Calculations on a shorted capacitor of wurtzite AlN (0001) between Ti-ended TiN(111) electrodes (16 cation planes thick, rock-salt TiN strained to fit the film, abrupt single-domain model) with LDA on r2SCAN+rVV10 geometries (remark: the same calculation in r2SCAN+rVV10 missed its lab check; sensitive to spin; includes any change in the interface's bonding) yield a change in the electron barrier on polarization switching (pointing away from the electrode minus toward it) of -0.26 eV.

With TASK on r2SCAN+rVV10 geometries, we obtain for a wurtzite Al0.67Sc0.33N(0001) thin-film capacitor with its top and bottom Al(111) electrodes shorted together (8 cation planes thick, ordered alloy with zigzag chains of the rarer cation, fcc Al strained to fit the film, abrupt single-domain model, with 1/3 N removed for each outermost cation at its top interface, at the bottom electrode) (remark: the same calculation in r2SCAN+rVV10 missed its lab check; an electrode reconstructed; includes any change in the interface's bonding) a change in the electron barrier on polarization switching (pointing away from the electrode minus toward it) of -0.33 eV.

With TASK on r2SCAN+rVV10 geometries, we obtain for a shorted FeCAP made of (001)-oriented Pca21 ZrO2 and Rh(111) electrodes (8 cation planes thick, fcc Rh strained to fit the film, abrupt single-domain model, polarization counted from cubic fluorite) (remark: the same calculation in r2SCAN+rVV10 missed its lab check; includes any change in the interface's bonding) a change in the electron barrier on polarization switching (pointing away from the electrode minus toward it) of -0.43 eV.

Calculations on a shorted FeCAP made of (001)-oriented Pca21 HfO2 and (0001)-oriented, boron-terminated TiB2 electrodes (8 cation planes thick, AlB2-type TiB2 strained to fit the film, abrupt single-domain model, polarization counted from cubic fluorite) with TASK on r2SCAN+rVV10 geometries (remark: the same calculation in r2SCAN+rVV10 missed its lab check; includes any change in the interface's bonding) yield a change in the electron barrier on polarization switching (pointing away from the electrode minus toward it) of -0.59 eV.

Calculations on a ferroelectric orthorhombic (Pca2_1) HfO2 (001) film sandwiched between short-circuited LaO-terminated LaNiO3(001) electrodes (8 cation planes thick, cubic perovskite LaNiO3 strained to fit the film, abrupt single-domain model, polarization counted from cubic fluorite) with r2SCAN+rVV10 (remark: this method missed its lab check; the electrode is strained by up to 6.6%; an electrode reconstructed; includes any change in the interface's bonding) yield a change in the electron barrier on polarization switching (pointing away from the electrode minus toward it) of 0.30 eV, a change in the electron barrier on polarization switching (pointing away from the electrode minus toward it, scaled to a thick film) of 0.32 eV and an effective screening length of 0.026 Å.

With LDA on r2SCAN+rVV10 geometries, we obtain for a wurtzite Al0.67Sc0.33N(0001) thin-film capacitor with its top and bottom Pt(001) electrodes shorted together (8 cation planes thick, ordered alloy with zigzag chains of the rarer cation, fcc Pt strained to fit the film, abrupt single-domain model) (remark: the same calculation in r2SCAN+rVV10 missed its lab check; the electrode is strained by up to 5.8%; includes any change in the interface's bonding) a change in the electron barrier on polarization switching (pointing away from the electrode minus toward it) of -0.17 eV.

With RPBE on r2SCAN+rVV10 geometries, we obtain for a w-AlN(0001) capacitor with LaO-terminated LaNiO3(001) electrodes under short-circuit boundary conditions (8 cation planes thick, cubic perovskite LaNiO3 strained to fit the film, abrupt single-domain model) (remark: the same calculation in r2SCAN+rVV10 missed its lab check; an electrode reconstructed; a band edge is near the Fermi level in r2SCAN+rVV10, so carriers may spill into the film; includes any change in the interface's bonding) a change in the electron barrier on polarization switching (pointing away from the electrode minus toward it) of 4.12 eV.

With TASK on r2SCAN+rVV10 geometries, we obtain for a wurtzite-phase AlN(0001) film with top and bottom RhAl(110) electrodes shorted together (8 cation planes thick, CsCl-type RhAl strained to fit the film, abrupt single-domain model) (remark: the same calculation in r2SCAN+rVV10 missed its lab check; the electrode is strained by up to 6.4%; sensitive to the k-mesh; includes any change in the interface's bonding) a change in the electron barrier on polarization switching (pointing away from the electrode minus toward it) of 0.14 eV.

With PBEsol on r2SCAN+rVV10 geometries, we obtain for a shorted FeCAP made of (001)-oriented Pca21 ZrO2 and (111)-oriented, titanium-terminated TiN electrodes (6 cation planes thick, rock-salt TiN strained to fit the film, abrupt single-domain model, polarization counted from cubic fluorite) (remark: the same calculation in r2SCAN+rVV10 missed its lab check; the film is so thin that its interfaces distort its middle; includes any change in the interface's bonding) a change in the electron barrier on polarization switching (pointing away from the electrode minus toward it) of 0.23 eV.

With RPBE on r2SCAN+rVV10 geometries, we obtain for (0001)-oriented wurtzite Zn0.67Mg0.33O between short-circuited niobium-terminated NbN(111) electrodes (8 cation planes thick, ordered alloy with zigzag chains of the rarer cation, rock-salt NbN strained to fit the film, single domain) (remark: the same calculation in r2SCAN+rVV10 missed its lab check; an interface reacted; carriers spilled into the film in r2SCAN+rVV10, so barriers and fields reflect a pinned band edge, not the interface; includes any change in the interface's bonding) a change in the electron barrier on polarization switching (pointing away from the electrode minus toward it) of 0.67 eV.

Calculations on a shorted MIM structure with ruthenium-terminated RuAl(001) plates and a (001)-oriented P4mm PbTiO3 insulator (17 cation planes thick, ending in PbO, CsCl-type RuAl strained to fit the film, abrupt single-domain model) with TASK on r2SCAN+rVV10 geometries (remark: the same calculation in r2SCAN+rVV10 missed its lab check; the electrode is strained by up to 8.0%; includes any change in the interface's bonding) yield a change in the electron barrier on polarization switching (pointing away from the electrode minus toward it) of -0.18 eV.

With RPBE on r2SCAN+rVV10 geometries, we obtain for a shorted capacitor of polar (Pca21) ZrO2 (001) between V(110) electrodes (8 cation planes thick, bcc V strained to fit the film, abrupt single-domain model, polarization counted from cubic fluorite) (remark: the same calculation in r2SCAN+rVV10 missed its lab check; a band edge is near the Fermi level in r2SCAN+rVV10, so carriers may spill into the film; includes any change in the interface's bonding) a change in the electron barrier on polarization switching (pointing away from the electrode minus toward it) of 0.55 eV.

With RPBE on r2SCAN+rVV10 geometries, we obtain for a short-circuited metal-ferroelectric-metal capacitor with (001)-oriented Pca21 Hf0.5Zr0.5O2 and RhAl(110) electrodes (8 cation planes thick, ordered alloy, CsCl-type RhAl strained to fit the film, abrupt single-domain model, polarization counted from cubic fluorite) (remark: the same calculation in r2SCAN+rVV10 missed its lab check; includes any change in the interface's bonding) a change in the electron barrier on polarization switching (pointing away from the electrode minus toward it) of -0.38 eV.

With LDA on r2SCAN+rVV10 geometries, we obtain for tetragonal (P4mm) BaTiO3(001) sandwiched between RuO2-terminated SrRuO3(001) electrodes under short-circuit conditions (17 cation planes thick, ending in BaO, at -1% biaxial strain, cubic perovskite SrRuO3 strained to fit the film, abrupt single-domain model) (remark: the same calculation in r2SCAN+rVV10 missed its lab check; sensitive to spin; a band edge is near the Fermi level in r2SCAN+rVV10, so carriers may spill into the film; includes any change in the interface's bonding) a change in the electron barrier on polarization switching (pointing away from the electrode minus toward it) of 0.88 eV.

Calculations on a shorted FeCAP made of (001)-oriented Pca21 Hf0.5Zr0.5O2 and (0001)-oriented, titanium-terminated TiB2 electrodes (8 cation planes thick, ordered alloy, AlB2-type TiB2 strained to fit the film, abrupt single-domain model, polarization counted from cubic fluorite) with spin-polarized r2SCAN+rVV10 on geometries relaxed without spin (remark: the same calculation in r2SCAN+rVV10 missed its lab check; a band edge is near the Fermi level in r2SCAN+rVV10, so carriers may spill into the film; includes any change in the interface's bonding) yield a change in the electron barrier on polarization switching (pointing away from the electrode minus toward it) of 0.63 eV.

Calculations on a shorted FeCAP made of (001)-oriented Pca21 ZrO2 and (0001)-oriented, nitrogen-terminated WN electrodes (8 cation planes thick, NiAs-type WN strained to fit the film, abrupt single-domain model, polarization counted from cubic fluorite) with RPBE on r2SCAN+rVV10 geometries (remark: the same calculation in r2SCAN+rVV10 missed its lab check; the electrode is strained by up to 6.8%; an electrode reconstructed; includes any change in the interface's bonding) yield a change in the electron barrier on polarization switching (pointing away from the electrode minus toward it) of -1.56 eV.